| Formula | Space group | Case | Theory | Electron affinity [eV] |
|---|---|---|---|---|
| monoclinic HfPtS$_4$ | P2/m | nanosheet, 1L | rev-vdW-DF2 | 5.2 |